First-principles data

compound; symmetry; system; theory; remark; result
AuCd2InS4; No. 121; -; DFT (r2SCAN); -; atomic volume 24.8 A^3/atom
Cd2Zn3S4Se; No. 119; -; PET-MAD-S 1.6 (machine-learned potential); -; "lowest zone-center optical phonon frequency (negative if imaginary) 29.87 cm-1; isotropic average of the lattice thermal conductivity tensor at room temperature 4.603 W/(m K); κ_L (⊥ c, 300 K) 5.597 W/(m K); directionally averaged lattice thermal conductivity at room temperature without isotope scattering 4.726 W/(m K)"
CrGeS2; No. 166; fixed CrSnS2 cell; DFT (PBEsol); -; lowest zone-center optical phonon frequency (negative if imaginary) -75.28 cm-1
monoclinic wolframite-type copper(II) tungstate; No. 13; +3% biaxial (010) strain at constant perpendicular cell length; DFT (PBEsol); not the ground state; lowest zone-center optical phonon frequency (negative if imaginary) 79.74 cm-1
TiTaMo2; No. 216; -; hybrid DFT (HSE06); without LO-TO splitting; highest-frequency Γ mode without LO–TO splitting 265 cm-1
Sc3Pt2In; No. 123; -; hybrid DFT (HSE06); -; incompressibility 103 GPa
TaGaSeCl4; No. 5; -; DFT-LDA; doubtful: it includes the strain energy of another functional's geometry; heat of formation -1.12 eV/atom
In3GaAlSb5; No. 160; +3% shear, axes [0001] and [1-100]; HSE12s+SOC; doubtful: the gap is so narrow that the bands may be crossed or inverted; theoretical energy band gap 0.11 eV